First-principles data

compound	method	Hirshfeld charge on the Ni in the first product [e]	Si-Cl distance (new bond in the second product) [Å]	Si-Cl Mayer bond order (new bond in the second product)	Hirshfeld charge on the Si in the second product [e]
abstraction reaction NiCl2 + SiCl3 → NiCl + SiCl4 in the gas phase	ωB97X-D3(BJ)	0.33	2.02	1.25	0.34